Calculated properties

* BN (space group F-43m), C on B's site next to C on B's site, charge -1, spin 1/2, about C1 symmetry, nucleus: B with 4 N at 1.53 to 1.56 Å, 2.5 Å from the atom with the most spin: hybrid DFT (HSE06) (remark: this charge is never the stable one; the sign means little, as η is near 1) ¹¹B quadrupolar coupling constant CQ 0.36 MHz, asymmetry of the EFG tensor 0.95